Computed values

GGA-PBEsol run on NbAlLu2O7 (No. 8), neutral vacancy on the O sublattice (site 2 of 5), 33-atom cell, from the pure elements finished: defect formation energy = 6.3 eV
HSE run on Rh3WMg2 (No. 123) finished: D(E) averaged from about 0.4 eV below to about 0.4 eV above E_F = 0.457 states/eV per atom
rev-vdW-DF2 run on SnInY4C2 (No. 187), In-site Pb, 1 in 4 (remark: doubtful: it includes the strain energy of another functional's geometry) finished: substitutional energy = -0.5 eV
GGA-PBEsol run on FrAgGeF6 (P312), neutral F interstitial, 27-atom cell, from the pure elements finished: defect formation energy = -1.1 eV
DFT-LDA run on SnAuCu (No. 139) finished: volume per atom = 17 Å^3/atom
GGA-PBEsol run on ZnCoZrSc (No. 216), Zr-site Hf, 25% Hf finished: D(E) averaged from about 0.4 eV below to about 0.4 eV above E_F = 0.811 states/eV per atom
PET-OMat-S (machine-learned potential) run on Al3Ga4As7 (No. 1), neutral As on the Ga site (site 2 of 2), 42-atom cell, from the pure elements finished: defect formation energy = 1.8 eV
r²SCAN run on L21 AlCo2Nb, Nb-site Ag, 1 in 8 finished: cell length a = 5.924 Å, average bond length at the dopant site (8 nearest neighbors) = 2.633 Å, relative change in volume per atom = -0.328 %
DFT-LDA run on Y8Te (P-62m) finished: D(E) averaged from about 0.4 eV below to about 0.4 eV above E_F = 1.308 states/eV per atom
PET-OMat-S (machine-learned potential) run on Ce2O2S (11-20) surface (No. 164), 7.8 Å film finished: surface energy γ = 0.9 J/m²
HSE run on ordered Cd0.5Hg0.5Se0.5Te0.5 (No. 160), neutral vacancy on the Hg sublattice, 28-atom cell, from the pure elements (remark: doubtful: it includes the strain energy of another functional's geometry) finished: defect formation energy = 2.7 eV
HSE run on CuAsO4 (C2/c), N substituting for O (site 2 of 2), 12.5% N finished: cell length a = 7.729 Å, unit cell dimension b = 5.951 Å, c = 7.323 Å, average bond length at the dopant site (2 nearest neighbors) = 1.836 Å, relative change in volume per atom = 0.418 %